DFT results

DFT-r2SCAN run on Ti3GaAl2 (space group P-3m1), (10-12) surface (remark: perhaps lowered by a distortion) finished: surface formation energy = 1.54 J/m²
DFT-HSE06 run on Y2SnI2 (space group R-3m) finished: calculated energy gap = 0.31 eV
DFT-r2SCAN run on FeNi (space group I41/amd), elements: metals finished: minimum swap energy ΔE_swap over pairs of unlike atoms = -0.11 eV
DFT-r2SCAN run on ScAsSe (space group P4/nmm, no. 129), neutral Se-site vacancy finished: change in total supercell magnetisation on introducing a vacancy = 0.00 Bohr magnetons
DFT-r2SCAN run on titanium oxide Ti6O7 (space group C2/m, no. 12) finished: net magnetic moment μ = 0.00 Bohr magnetons per atom
DFT-r2SCAN run on HfGeO4 (space group I41/a, no. 88) finished: electronic contribution to the dielectric constant from r2SCAN = 4.35
DFT-r2SCAN run on intermetallic Ta2Nb6W (space group I4/mmm, no. 139) finished: cell volume per atom = 17.7 Å³/atom
DFT-r2SCAN run on cerium ruthenium boride CeRu3B2 (space group P6/mmm, no. 191) finished: ΔH_f = -0.54 eV atom⁻¹
DFT-r2SCAN run on Zr2TaC2 (space group C2/m) finished: ΔH_f = -0.77 eV atom⁻¹
DFT-r2SCAN run on hafnium cobalt germanide Hf3CoGe3 (space group C2/m, no. 12) finished: minimum swap energy ΔE_swap over pairs of unlike atoms = 1.27 eV
r2SCAN, against HSE06's band edges run on BeGeAsP (space group Cc, no. 9), Ru-for-Ge substitution finished: acceptor charge transition level referenced to the VBM = 1.26 eV, energy separation between the deepest defect level and the nearest band edge = 0.12 eV
DFT-r2SCAN run on MgIr2 (space group P63/mmc) finished: minimum swap energy ΔE_swap over pairs of unlike atoms = 2.35 eV